Simulation summary

With non-SCC DFTB (tight binding), we obtain for a substitutional B atom in C in I41/amd, #141 (under -1% of biaxial strain in the (001) plane, 1.85% B) a calculated widest band gap in the vicinity of the Fermi level of 7.628 eV and a calculated energy of the lowest unoccupied state relative to the highest occupied state of 0.000 eV. In experiments on undoped C (phase not stated), the band gap is 5.47 eV (indirect).
Calculations on Al2NbO8Ta in Pnc2, #30 with LDA yield a calculated widest band gap in the vicinity of the Fermi level of 2.862 eV and a calculated energy of the lowest unoccupied state relative to the highest occupied state of 2.862 eV.